Computed values

## tetragonal PtGdLiGe<sub>2</sub> [I-4m2]
SevenNet-l3i5 (machine-learned potential) results
Hill-averaged shear modulus G<sub>H</sub>: 31.42 GPa
isotropic Young's modulus in the Voigt–Reuss–Hill (VRH) scheme: 84.87 GPa
C11: 124.6 GPa
C12: 68.19 GPa
C13: 83.32 GPa
C33: 138.1 GPa